First-principles data

zinc-blende BP (F-43m), Sn on P's site, charge -1 | PBEsol (partly with r2SCAN force constants) + T-matrix (remark: not checked against measurements) | f_res,min from the phonon scattering phase shifts, sharp or broad resonance: 4.2 THz
4H-SiC, Cr in an interstitial position (Cr(i)), 4H, q = +1, 1 unpaired spin(s) | HSE06 (partly with r2SCAN force constants) + T-matrix (remark: not checked against measurements; the defect's scattering is probably a little low; a charged defect's resonance can depend on the cell's size; leaves out scattering by the defect's spin or reorientation) | f_res,min from the phonon scattering phase shifts, sharp or broad resonance: 9.8 THz
diamond cubic Si (Fd-3m), interstitial Mo, neutral | PBEsol (partly with r2SCAN force constants) + T-matrix (remark: not checked against measurements; from a small supercell, whose images affect the defect strongly) | f_res,min from the phonon scattering phase shifts, sharp or broad resonance: 6.3 THz
zinc-blende InAs (F-43m, cubic), Si-for-In substitution (Si(In)), defect charge of +1 | HSE06 (partly with r2SCAN force constants) + T-matrix (remark: not checked against measurements; the defect's scattering is probably a little low; a charged defect's resonance can depend on the cell's size) | f_res,min from the phonon scattering phase shifts, sharp or broad resonance: 2.6 THz
C (Fd-3m, cubic), Sn at a substitutional site (Sn(C)), charge state q = 0 | r2SCAN + T-matrix (remark: not checked against measurements) | f_res,min from the phonon scattering phase shifts, sharp or broad resonance: 6.5 THz
2H-AlN, As-for-Al substitution (As(Al)), charge state q = 0 | r2SCAN + T-matrix (remark: not checked against measurements) | f_res,min from the phonon scattering phase shifts, sharp or broad resonance: 3.6 THz
ZnInGaO4 (R3m), Sc on In's site, ordered model, neutral | r2SCAN + T-matrix (remark: not checked against measurements; the real, disordered material conducts heat much less well) | f_res,min from the phonon scattering phase shifts, sharp or broad resonance: 3.1 THz
bixbyite In2O3 (Ia-3), As on O's site, charge +1, As relaxed off the site | HSE06 (partly with r2SCAN force constants) + T-matrix (remark: not checked against measurements; the defect's scattering is probably a little low; a charged defect's resonance can depend on the cell's size) | f_res,min from the phonon scattering phase shifts, sharp or broad resonance: 2.2 THz
zinc-blende GaAs (F-43m), interstitial O, charge -2 | r2SCAN + T-matrix (remark: not checked against measurements; the defect's scattering is probably a little low; a charged defect's resonance can depend on the cell's size) | f_res,min from the phonon scattering phase shifts, sharp or broad resonance: 2.6 THz
wurtzite ZnO (P63mc), P on O's site, neutral, 1 unpaired electron | PBEsol (partly with r2SCAN force constants) + T-matrix (remark: not checked against measurements; leaves out scattering by the defect's spin or reorientation; the change in the bonds probably reaches beyond the atoms calculated; sensitive to a small gap between the defect's levels) | f_res,min from the phonon scattering phase shifts, sharp or broad resonance: 2.2 THz
sapphire (Al2O3), C-for-Al substitution (C(Al)), defect charge of -1 | r2SCAN + T-matrix (remark: not checked against measurements; the defect's scattering is probably a little low; a charged defect's resonance can depend on the cell's size) | f_res,min from the phonon scattering phase shifts, sharp or broad resonance: 6.5 THz
beta-Si3N4 (P6_3/m, hexagonal), Fe-for-Si substitution (Fe(Si)), -1 charge state with 5 unpaired e⁻ | HSE06 (partly with r2SCAN force constants) + T-matrix (remark: not checked against measurements; the defect's scattering is probably a little low; a charged defect's resonance can depend on the cell's size; leaves out scattering by the defect's spin or reorientation; this method makes the pure crystal's conductivity far too high) | f_res,min from the phonon scattering phase shifts, sharp or broad resonance: 5.3 THz
monoclinic HfO2, F-for-O substitution (F(O)), O_3c site, charge state q = -1 | HSE06 (partly with r2SCAN force constants) + T-matrix (remark: not checked against measurements; the defect's scattering is probably a little low; a charged defect's resonance can depend on the cell's size; the change in the bonds probably reaches beyond the atoms calculated; the host's anharmonic force constants fit less well than usual) | f_res,min from the phonon scattering phase shifts, sharp or broad resonance: 5.7 THz
zinc-blende GeSi (F-43m), Mn on Si's site, ordered model, neutral, 3 unpaired electrons | PBEsol (partly with r2SCAN force constants) + T-matrix (remark: not checked against measurements; leaves out scattering by the defect's spin or reorientation; rough, as its electronic state depends on the k-points; the real, disordered material conducts heat much less well) | f_res,min from the phonon scattering phase shifts, sharp or broad resonance: 1.5 THz
cassiterite (SnO2), C-for-Sn substitution (C(Sn)), charge q = 0, off-site relaxation of C, quasi-interstitial beside the vacant site | r2SCAN + T-matrix (remark: not checked against measurements) | f_res,min from the phonon scattering phase shifts, sharp or broad resonance: 3.0 THz
B1 MgO, Cu-for-Mg substitution (Cu(Mg)), charge state q = 0, spin S = 1/2 | HSE06 (partly with r2SCAN force constants) + T-matrix (remark: not checked against measurements; leaves out scattering by the defect's spin or reorientation; from a small supercell, whose images affect the defect strongly) | f_res,min from the phonon scattering phase shifts, sharp or broad resonance: 3.2 THz
B3 AlP, aluminum monovacancy (V_Al), defect charge of -3 | HSE06 (partly with r2SCAN force constants) + T-matrix (remark: not checked against measurements; the defect's scattering is probably a little low; a charged defect's resonance can depend on the cell's size; the change in the bonds probably reaches beyond the atoms calculated; a lower structure may have been missed; this charge state may not be the stable one) | f_res,min from the phonon scattering phase shifts, sharp or broad resonance: 4.7 THz
c-BAs, Ga-for-B substitution (Ga(B)), charge state q = 0 | HSE06 (partly with r2SCAN force constants) + T-matrix (remark: not checked against measurements) | f_res,min from the phonon scattering phase shifts, sharp or broad resonance: 3.8 THz
diamond-cubic Ge (Fd-3m), Si on Ge's site, neutral | PBEsol (partly with r2SCAN force constants) + T-matrix (remark: not checked against measurements; the host's gap nearly or wholly closes in this functional) | f_res,min from the phonon scattering phase shifts, sharp or broad resonance: 3.3 THz
hexagonal GaN, Mg in an interstitial position (Mg(i)), defect charge of +2 | HSE06 (partly with r2SCAN force constants) + T-matrix (remark: not checked against measurements; the defect's scattering is probably a little low; a charged defect's resonance can depend on the cell's size) | f_res,min from the phonon scattering phase shifts, sharp or broad resonance: 4.0 THz
monoclinic Ga2O3, Cl-for-O substitution (Cl(O)), threefold-coordinated O site with two octahedral Ga neighbors, +1 charge state | PBEsol (partly with r2SCAN force constants) + T-matrix (remark: not checked against measurements; the defect's scattering is probably a little low; a charged defect's resonance can depend on the cell's size) | f_res,min from the phonon scattering phase shifts, sharp or broad resonance: 2.9 THz
BN (F-43m), interstitial O, neutral | HSE06 (partly with r2SCAN force constants) + T-matrix (remark: not checked against measurements; from a small supercell, whose images affect the defect strongly) | f_res,min from the phonon scattering phase shifts, sharp or broad resonance: 8.1 THz
wurtzite InN, B-for-In substitution (B(In)), charge state +1, 1 unpaired electron, off-center B | r2SCAN + T-matrix (remark: not checked against measurements; the defect's scattering is probably a little low; a charged defect's resonance can depend on the cell's size; leaves out scattering by the defect's spin or reorientation) | f_res,min from the phonon scattering phase shifts, sharp or broad resonance: 4.5 THz